{"formula": "HfO2", "sg": "Pca2_1, #29", "case": "Ta_Hf–Si_Hf, charge -2, spin 1/2, about C1 symmetry, nucleus: Si with 3 O at 1.75 to 1.83 Å, part of the defect, 3.6 Å from the atom with the most spin", "xc": "PBEsol on HSE06 geometries", "remark": "the electron may be partly the host's own", "net spin on the atom (in its Voronoi cell) [electrons]": 0.003}
{"formula": "bare molybdenum (110) substrate", "case": "band of the rock of CH3 bonded to N (mixed with the antisymmetric N-C stretch of CH3 bonded to N; the 4th highest in wavenumber of 4 such; one mode per cell) at the reacting site before the step NMe2* → NMe* + CH3* (earlier: NMe2 is adsorbed alone), 1.1 nm² cell", "xc": "r²SCAN+rVV10", "remark": "such values missed their lab check in r2SCAN+rVV10", "harmonic wavenumber [cm-1]": 1022, "harmonic wavenumber with D in place of H [cm-1]": 795}